Simulation summary

Within r2SCAN+rVV10, monoclinic InB3N4 (space group C2/m, monoclinic) is found to have a calculated energy band gap of 0.0 eV.